trigonal ordered Ge0.5Si0.5As0.5P0.5 [P3m1], 600 K by r2SCAN+rVV10 => cubic forces at classical thermal displacements percent of harmonic 21, four phonon percent of heat carrying phonons scattering 15, tunnelling percent of conductivity 0.00
monoclinic ordered Hf0.5Ti0.5S3 [Pm], 600 K by r2SCAN+rVV10 => cubic forces at classical thermal displacements percent of harmonic 23, four phonon percent of heat carrying phonons scattering 17, tunnelling percent of conductivity 6
cubic Cr4AlS8 [F-43m], 600 K by DFT-r2SCAN => cubic forces at classical thermal displacements percent of harmonic 25, four phonon percent of heat carrying phonons scattering 18, tunnelling percent of conductivity 8
triclinic Sr6YMnB6O18 [P-1], 300 K by r2SCAN+U => cubic forces at classical thermal displacements percent of harmonic 14, four phonon percent of heat carrying phonons scattering 8, tunnelling percent of conductivity 20
monoclinic Y15GdO24 [C2], 300 K by DFT-r2SCAN => cubic forces at classical thermal displacements percent of harmonic 14, four phonon percent of heat carrying phonons scattering 2, tunnelling percent of conductivity 6
tetragonal Mn2Pr2O3Se2 [I4/mmm], 300 K by DFT-r2SCAN => cubic forces at classical thermal displacements percent of harmonic 17, four phonon percent of heat carrying phonons scattering 17, tunnelling percent of conductivity 12
LiNd2OsO6 [P21/c], at 600 K by DFT-r2SCAN => cubic forces at classical thermal displacements percent of harmonic 22, four phonon percent of heat carrying phonons scattering 13, tunnelling percent of conductivity 25
HgCd2S3 [Cc], at 300 K by r2SCAN+rVV10 => cubic forces at classical thermal displacements percent of harmonic 25, four phonon percent of heat carrying phonons scattering 31